Computed values

Q: What does r²SCANh give for a neutral In-site vacancy (V_In) (next to 4 P) in In3Al2P4Sb (P1) (30-atom cell) (remark: doubtful: the step to a band edge, which was taken from another method's bands, may not hold here)?
A: The calculated occupied-unoccupied gap is 0.000 eV.

Q: What does HSE06 give for a neutral In-site vacancy (V_In) in indium antimonide (P3m1) (36-atom cell) (remark: doubtful: the step to a band edge, which was taken from another method's bands, may not hold here)?
A: The calculated occupied-unoccupied gap is 0.000 eV.